Computed values

## Nb5Ge2Sb (space group I4/mcm)
DFT-LDA results
density of states within about 0.4 eV of the Fermi energy: 0.587 states/eV per atom

## Ta4WMo3 intermetallic (space group Pmmm), neutral vacancy on the molybdenum sublattice (V_Mo) (site 2 of 2), 32 atoms/cell
HSE results
density of states within about 0.4 eV of the Fermi energy: 0.701 states/eV per atom

## Sc2ZrGa9 intermetallic (space group P4/mmm), neutral carbon interstitial (C_i), 48 atoms/cell
r²SCAN results
density of states within about 0.4 eV of the Fermi energy: 0.335 states/eV per atom

## tungsten phosphide WP2 (space group C2/m)
WC results
remark: doubtful: the average over energy may be far from the value at the Fermi level itself, and can even change the other way
density of states within about 0.4 eV of the Fermi energy: 0.321 states/eV per atom

## TiSnSe2Te2 (space group P2/m)
r2SCAN+D3(BJ) results
density of states within about 0.4 eV of the Fermi energy: 0.387 states/eV per atom

## Ag7Cu intermetallic (space group Cmmm), neutral vacancy on the silver sublattice (V_Ag) (next to 12 Ag), 32 atoms/cell
DFT-LDA results
remark: doubtful
density of states within about 0.4 eV of the Fermi energy: 0.258 states/eV per atom

## Sc3Rh2Ag intermetallic (space group P4/mmm), neutral vacancy on the rhodium sublattice (V_Rh), 24 atoms/cell
r2SCAN+SOC results
density of states within about 0.4 eV of the Fermi energy: 0.664 states/eV per atom

## L12 TiPt3, cadmium substitutional on titanium (Cd_Ti), sublattice concentration 1/8
HSE results
remark: doubtful
density of states within about 0.4 eV of the Fermi energy: 0.247 states/eV per atom

## Sc4Zr2Al2SiC (space group I4/mmm)
HSE results
density of states within about 0.4 eV of the Fermi energy: 0.340 states/eV per atom

## Ba7ZrCa4Au4 intermetallic (space group Imm2), pair in the far arrangement
GGA-PBEsol results
density of states within about 0.4 eV of the Fermi energy: 1.026 states/eV per atom

## Mo2CoNi intermetallic (space group P4/mmm), neutral antisite cobalt on the nickel sublattice (Co_Ni), 32 atoms/cell
r2SCAN+rVV10 results
density of states within about 0.4 eV of the Fermi energy: 0.748 states/eV per atom
spin polarization P close to the Fermi level: 11.85 %
M_tot per cell: 6.931 μ_B
largest local magnetic moment (spin contribution): 1.185 μ_B

## magnesium vanadium oxide MgV2O4 (space group Imma), antimony substitutional on magnesium (Sb_Mg), sublattice concentration 1/4
GGA-PBEsol results
density of states within about 0.4 eV of the Fermi energy: 0.455 states/eV per atom
spin polarization P close to the Fermi level: 83.29 %
M_tot per cell: 17 μ_B
largest local magnetic moment (spin contribution): 1.803 μ_B

## Hf4Zr3C3N4 (space group Cm), boron substitutional on carbon (B_C) (site 2 of 3), sublattice concentration 1/9
SOGGA11 results
density of states within about 0.4 eV of the Fermi energy: 0.236 states/eV per atom

## TiAuZnAl intermetallic (space group P2/m)
vdW-DF-cx results
density of states within about 0.4 eV of the Fermi energy: 0.612 states/eV per atom

## Mg8In intermetallic (space group I4/mmm), neutral vacancy on the magnesium sublattice (V_Mg) (next to 1 In and 11 Mg), 27 atoms/cell
r²SCAN results
density of states within about 0.4 eV of the Fermi energy: 0.397 states/eV per atom

## θ-Al2Cu (space group I4/mcm), V substituting for Cu, 25% V
HSE results
density of states within about 0.4 eV of the Fermi energy: 0.412 states/eV per atom

## SrGe2P2 (space group R-3m), sulfur substitutional on phosphorus (S_P), sublattice concentration 1/14
r²SCAN results
density of states within about 0.4 eV of the Fermi energy: 0.190 states/eV per atom

## Fe2Pd5 (space group C2/c)
HSE results
density of states within about 0.4 eV of the Fermi energy: 0.411 states/eV per atom

## Ti3CAsN (space group P-3m1), oxygen substitutional on nitrogen (O_N), sublattice concentration 1/8
GGA-PBEsol results
density of states within about 0.4 eV of the Fermi energy: 0.426 states/eV per atom

## TiMo2Al intermetallic (space group F-43m), gallium substitutional on aluminum (Ga_Al), sublattice concentration 1/16
r²SCAN results
density of states within about 0.4 eV of the Fermi energy: 0.862 states/eV per atom

## WMnFe4 intermetallic (space group F-43m)
GGA-PBEsol results
density of states within about 0.4 eV of the Fermi energy: 1.125 states/eV per atom
spin polarization P close to the Fermi level: -22.25 %
largest local magnetic moment (spin contribution): 2.967 μ_B

## Ir5Rh3 (space group P4/mmm)
DFT-LDA results
density of states within about 0.4 eV of the Fermi energy: 1.114 states/eV per atom

## tin hafnium molybdenum sulfide SnHf2MoS8 (space group C2/m), neutral lithium interstitial (Li_i), 24 atoms/cell
SG4 results
density of states within about 0.4 eV of the Fermi energy: 0.377 states/eV per atom

## In3NAsSb (space group Imm2), carbon substitutional on nitrogen (C_N), sublattice concentration 1/5
DFT-LDA results
density of states within about 0.4 eV of the Fermi energy: 0.247 states/eV per atom

## Bi3TeSe3 (space group P2_1/m)
r2SCAN+SOC results
density of states within about 0.4 eV of the Fermi energy: 0.306 states/eV per atom

## RuRh (space group P-3m1)
r²SCAN results
density of states within about 0.4 eV of the Fermi energy: 1.160 states/eV per atom

## In5CP2N2 (space group C2/m)
DFT-LDA results
density of states within about 0.4 eV of the Fermi energy: 0.427 states/eV per atom

## PtTa2S4Se2, ultrathin sheet
GAM results
density of states within about 0.4 eV of the Fermi energy: 0.139 states/eV per atom

## Hf3Ti2C2N3 (space group R-3m), neutral antisite titanium on the hafnium sublattice (Ti_Hf) (next to 6 N), 40 atoms/cell
GGA-PBEsol results
density of states within about 0.4 eV of the Fermi energy: 0.305 states/eV per atom

## AgAl5 intermetallic (space group P4/mmm), tin substitutional on aluminum (Sn_Al) (site 1 of 3), sublattice concentration 1/20
AM05 results
remark: doubtful
density of states within about 0.4 eV of the Fermi energy: 0.354 states/eV per atom

## SrLaRu2Ge2 (space group P4mm), Zn substituting for Ge (site 1 of 2), 1 in 8
HSE results
density of states within about 0.4 eV of the Fermi energy: 0.466 states/eV per atom

## calcium palladium phosphide CaPd4P2 (space group P4_2/mnm)
GGA-PBEsol results
density of states within about 0.4 eV of the Fermi energy: 0.503 states/eV per atom
G_Hill: 43.87 GPa
E_Hill: 120.2 GPa
second-order elastic constant C11: 194.3 GPa
second-order elastic constant C12: 122.2 GPa
second-order elastic constant C13: 138.2 GPa